rev-vdW-DF2 predicts that the band of the antisymmetric C-H stretch of CH3 bonded to O (4 modes per cell) at the reacting site after the step O-Hf(OMe)3* + H2O → O-Hf(OH)(OMe)2* + MeOH (earlier: Hf(OMe)4 monomer binds at O-H and loses OMe as MeOH) on hydroxylated (101) face of α-cristobalite SiO2 with 4.9 OH nm⁻² present as single silanols (1.6 nm² surface cell) (remark: the product may have lower forms) has a ⟨d⟩ of the stretching bonds of 1.104 Å.